Calculated properties

Q: What does r2SCAN give for Ta3W4Mo2 (space group P-3m1)?
A: The atomic volume is 16.4 Å3/atom.

Task: estimate the r2SCAN result for Zr$_{2}$SnN (space group R$\bar{3}$m).
Answer: atomic volume 17.5 Å3/atom

Q: What does r2SCAN give for Na$_{3}$Cr$_{3}$NbS$_{8}$ (space group R$\bar{3}$m)?
A: The atomic volume is 19.0 Å3/atom.

Task: estimate the r2SCAN result for Ba$_{3}$Cu$_{2}$Ga$_{4}$ (space group P$\bar{6}$m2).
Answer: atomic volume 27.4 Å3/atom